DFT results

MACE-MPA-0 (machine-learned potential) gives tetragonal Pb₂AlTaO₆ (P4/mmm) (remark: without LO-TO splitting) a highest optical phonon frequency at Γ of 675 cm-1. MACE-MPA-0+D3(BJ) (machine-learned potential) predicts that KLaRu2O6 (Amm2) (+4.5% biaxial strain in the (001) plane) (remark: without LO-TO splitting) has a highest optical phonon frequency at Γ of 504 cm-1. PBE gives orthorhombic AsSbO₄ (Pnna) (remark: without LO-TO splitting) a highest optical phonon frequency at Γ of 780 cm-1. PET-MAD-S 1.6 (machine-learned potential) predicts that tetragonal ZrSiN₂ (P4/mmm) (remark: without LO-TO splitting) has a highest optical phonon frequency at Γ of 563 cm-1.